First-principles data

We ran RPBE on rescaled rev-vdW-DF2 geometries on Pt in place of one Mo atom 4.6 Å below the Mo(100) surface (remark: the same calculation in rev-vdW-DF2 missed its lab check on pure metals) and found that its substitution energy (Pt taken from solid Pt, Mo returned to solid Mo) is 0.19 eV. We ran rev-vdW-DF2 on As in place of one Rh atom 1.8 Å below the Rh(100) surface (remark: this method missed its lab check on pure metals) and found that its substitution energy (As taken from gaseous AsH3 minus 3/2 H2, Rh returned to solid Rh) is -0.95 eV and its segregation energy (from the like site 3.7 Å deep, negative if this site is favored) is -0.14 eV. When MoSi2(112) (tetragonal, Si termination) with Mo on one top-plane Si site is calculated with BEEF-vdW on rescaled rev-vdW-DF2 geometries (remark: the same calculation in rev-vdW-DF2 missed its lab check on pure metals), the substitution energy (Mo taken from solid Mo, Si returned to solid Si) is 1.97 eV and the segregation energy (from the like site 4.4 Å deep, negative if this site is favored) is -0.28 eV. When P in place of one Si atom 0.3 Å below the Si-terminated C49-TiSi2(021) surface (axes a < c < b) is calculated with r2SCAN+rVV10 on rescaled rev-vdW-DF2 geometries (remark: the same calculation in rev-vdW-DF2 missed its lab check on pure metals; the real surface would probably be partly covered by its own adatoms), the substitution energy (P taken from gaseous PH3 minus 3/2 H2, Si returned to solid Si) is -1.17 eV and the segregation energy (from the like site 5.1 Å deep, negative if this site is favored) is -0.89 eV. We ran RPBE on rescaled rev-vdW-DF2 geometries on the Ru(0001) slab with a single As-for-Ru substitution at 2.1 Å depth (remark: the same calculation in rev-vdW-DF2 missed its lab check on pure metals) and found that its substitution energy (As taken from gaseous AsH3 minus 3/2 H2, Ru returned to solid Ru) is 0.38 eV and its segregation energy (from the like site 4.2 Å deep, negative if this site is favored) is -0.10 eV. We ran RPBE on rescaled rev-vdW-DF2 geometries on C in place of one Si atom 0.3 Å below the Ni/Si-terminated NiSi(111) surface (axes b < a < c) (remark: the same calculation in rev-vdW-DF2 missed its lab check on pure metals) and found that its substitution energy (C taken from gaseous CH4 minus 2 H2, Si returned to solid Si) is 3.86 eV and its segregation energy (from the like site 4.9 Å deep, negative if this site is favored) is -0.77 eV.